bare W(110) surface, surface W atom (bonded to 10 W, and to O and Cl of the adsorbate; 0.1 Å above the adsorbate-free surface's top heavy atom) beside reacted MoOCl4 (split into Cl2Mo (on W), O (on W) and 2 × Cl (on W)), coverage 0.88 per nm² by r2SCAN+rVV10 (remark: other products may be lower) → shortest bond length W-W 2.69 Å, longest bond length W-W 3.16 Å, bond length W-O (to the adsorbate) 2.09 Å, bond length W-Cl (to the adsorbate) 2.61 Å